Simulation summary

compound, space group, method, remark, E_form [eV atom⁻¹]
Mo₂NbTa, C2/m, PET-OMat-S (machine-learned potential), -, -0.08
AgNaSe, P4/nmm, DFT-PBEsol, -, -0.60
Al₃As₂Sb, Imm2, MACE-MPA-0 (machine-learned potential), -, -0.36
HfO₈Ti₂Zr, Pmm2, DFT-PBE, doubtful: it includes the strain energy of another functional's geometry, -3.13